Zn3AsTe2 (P-3m1) by r2SCAN+rVV10 => ΔH_f -0.29 eV atom⁻¹
LiZnIn7Te8 (R3m) by r2SCAN+rVV10 => ΔH_f -0.48 eV atom⁻¹
In2AlSb3 (P42/mnm) by r2SCAN+rVV10 => ΔH_f -0.13 eV atom⁻¹
Ta3Ru8Sn5 (Cm) by r2SCAN => ΔH_f -0.28 eV atom⁻¹
FePd5Pt4Cu2 (P4/mmm) by r2SCAN => ΔH_f -0.15 eV atom⁻¹
RbV18S4 (P4/mmm) by r2SCAN => ΔH_f -0.43 eV atom⁻¹
Tl2LaSb4O12Cl (R-3) by r2SCAN+rVV10 => ΔH_f -1.82 eV atom⁻¹
Lu2SnO (Cmcm) by HSEsol => ΔH_f -2.00 eV atom⁻¹
PtGeTe (Pca21) by r2SCAN+rVV10 => ΔH_f -0.50 eV atom⁻¹
Ba5Ge3O (P4/ncc) by r2SCAN+rVV10 => ΔH_f -1.14 eV atom⁻¹
K4W3Mo3O20 (P21) by r2SCAN+U+rVV10 => ΔH_f -2.15 eV atom⁻¹
Na6CrO4(O2)2 (P31m) by r2SCAN => ΔH_f -1.57 eV atom⁻¹